## SiO2 (space group C2/m), As atom occupying an O lattice site (site 8 of 8), 1 in 24
r2SCAN+D3(BJ) results
substitution energy E_sub: 6.31 eV

## ordered CdS0.6Se0.4 (space group C2), Cu atom occupying a Cd lattice site (site 1 of 3), 1 in 15
GGA-PBEsol results
substitution energy E_sub: 1.52 eV